{"formula": "BaTiO3", "sg": "P4mm", "case": "tetragonal perovskite structure, in shear on (010) along [101], other stresses relaxed", "xc": "DFT-r2SCAN", "remark": "in r2SCAN the structure is unstable, or nearly so, even before it's strained; the structure may change to another form before the highest stress", "distance between the Ti-O neighbours that the load stretches most (at 1.92% shear strain) [Å]": 2.197, "distance between the Ti-O neighbours that the load stretches most (at 2.4% shear strain) [Å]": 2.205, "distance between the Ti-O neighbours that the load stretches most (at 3.5% shear strain) [Å]": 2.231, "distance between the Ti-O neighbours that the load stretches most (at 7% shear strain) [Å]": 2.327, "distance between the Ti-O neighbours that the load stretches most (at 10.5% shear strain) [Å]": 2.462, "distance between the Ti-O neighbours that the load stretches most (at 14% shear strain) [Å]": 2.654}